Calculated properties

According to PET-OMat-S (machine-learned potential), HfTi3C2 (Pm) (remark: without LO-TO splitting) has a highest zone-center phonon frequency of 657 cm-1.